Simulation summary

Crystal, System, Method, Remark, 0 K bond dissociation energy [eV]
the gas-phase dissociation Zr(OtBu) → Zr + OtBu, -, ωB97M-V//ωB97X-D3(BJ), not checked against measurements; an atom's spin-orbit lowering may be too small, 4.88
gas-phase dissociation GeH(vinyl) → Ge(vinyl) + H, -, CCSD(T)//ωB97X-D3(BJ), not checked against measurements, 2.96
the gas-phase dissociation AsH2(iPr) → AsH2 + iPr, -, ωB97M-V//ωB97X-D3(BJ), not checked against measurements, 2.43
vapor-phase AlCl3(PH3) splitting into neutral AlCl3 and PH3 fragments, -, CCSD(T)//ωB97X-D3(BJ), not checked against measurements, 0.76
gas-phase dissociation SiMe(NHMe) → Si(NHMe) + CH3, -, B2GP-PLYP-D3(BJ)//ωB97X-D3(BJ), not checked against measurements, 3.03
gas-phase dissociation Zn(dmae)2 → Zn(dmae) + dmae, dmae: 2-dimethylaminoethoxo, PBE0-D3(BJ)//ωB97X-D3(BJ), not checked against measurements, 3.97
reaction WClBr3(g) → WClBr2(g) + Br(g), -, ωB97M-V//ωB97X-D3(BJ), not checked against measurements, 3.13
the gas-phase dissociation GeF4(OMe2) → GeF3(OMe2) + F, -, r2SCAN-D4//ωB97X-D3(BJ), not checked against measurements, 5.15
reaction SiHF2I(g) → SiF2I(g) + H(g), -, ωB97M-V//ωB97X-D3(BJ), not checked against measurements, 3.97
gas-phase dissociation Al(NEt2)3 → Al(NEt2)2 + NEt2, -, PBE0-D3(BJ)//ωB97X-D3(BJ), not checked against measurements, 3.74
gas-phase dissociation SiMe2Br2 → SiMe2Br + Br, -, PBE0-D3(BJ)//ωB97X-D3(BJ), not checked against measurements, 4.07
the gas-phase dissociation Sn(OH)(dmamp) → Sn(OH) + dmamp, dmamp: 1-dimethylamino-2-methyl-2-propoxo, PBE0-D3(BJ)//ωB97X-D3(BJ), not checked against measurements, 3.96
gas-phase dissociation TiCl3(NMe2) → TiCl2(NMe2) + Cl, -, B2GP-PLYP-D3(BJ)//ωB97X-D3(BJ), not checked against measurements, 4.32
gas-phase dissociation Al(OMe) → Al + OCH3, -, CCSD(T)//ωB97X-D3(BJ), not checked against measurements, 5.09
reaction BCl(AsH3)(g) → B(AsH3)(g) + Cl(g), -, ωB97M-V//ωB97X-D3(BJ), not checked against measurements; the neutral has a lower form, 5.18
the gas-phase dissociation AlCl2(NH2) → AlCl2 + NH2, -, ωB97M-V//ωB97X-D3(BJ), not checked against measurements, 4.64
gas-phase dissociation ScMe2(OH) → ScMe2 + OH, -, PBE0-D3(BJ)//ωB97X-D3(BJ), not checked against measurements, 5.33
the gas-phase dissociation Zr(NH2) → Zr + NH2, -, B2GP-PLYP-D3(BJ)//ωB97X-D3(BJ), not checked against measurements; a ground state's spin is unsure; spin-contaminated; an atom's spin-orbit lowering may be too small, 3.93
gas-phase dissociation MoPhCl5 → MoCl5 + Ph, -, B2GP-PLYP-D3(BJ)//ωB97X-D3(BJ), not checked against measurements, 1.18
reaction FeOBr(g) → FeO(g) + Br(g), -, ωB97M-V//ωB97X-D3(BJ), not checked against measurements; the double hybrid and the other functionals disagree, 3.30
reaction CClBr2I(g) → CClBr2(g) + I(g), -, PBE0-D3(BJ)//ωB97X-D3(BJ), not checked against measurements, 1.54
gas-phase dissociation CoCl2(OMe2) → CoCl(OMe2) + Cl, -, r2SCAN-D4//ωB97X-D3(BJ), not checked against measurements, 3.78
the gas-phase dissociation AlS → Al + S, -, CCSD(T)//ωB97X-D3(BJ), not checked against measurements, 4.11
gas-phase dissociation RuCpMe → RuCp + CH3, -, CCSD(T)//ωB97X-D3(BJ), not checked against measurements; some of this molecule's thresholds have a large triples correction, 3.06
gas-phase dissociation ZnCl(OiPr) → ZnCl + OiPr, -, ωB97M-V//ωB97X-D3(BJ), not checked against measurements, 3.58
gas-phase dissociation Si(vinyl)F2 → Si(vinyl)F + F, -, CCSD(T)//ωB97X-D3(BJ), not checked against measurements, 5.02
the gas-phase dissociation SiH2(vinyl) → SiH2 + C2H3, -, r2SCAN-D4//ωB97X-D3(BJ), not checked against measurements, 3.37
gas-phase dissociation IrMeCl3 → IrMeCl2 + Cl, -, B2GP-PLYP-D3(BJ)//ωB97X-D3(BJ), not checked against measurements, 2.45
reaction WH2Cl2(g) → WHCl2(g) + H(g), -, PBE0-D3(BJ)//ωB97X-D3(BJ), not checked against measurements, 2.81
"gas-phase dissociation Ir(acac)(C4H6) → Ir(acac) + 1,3-C4H6", "acac: acetylacetonato, ligand: butadiene", r2SCAN-D4//ωB97X-D3(BJ), not checked against measurements, 4.24
reaction RuHCl2(g) → RuHCl(g) + Cl(g), -, r2SCAN-D4//ωB97X-D3(BJ), not checked against measurements; a ground state's spin is unsure, 4.10
gas-phase dissociation HfCl3(NEtMe) → HfCl3 + NEtMe, -, ωB97M-V//ωB97X-D3(BJ), not checked against measurements, 4.22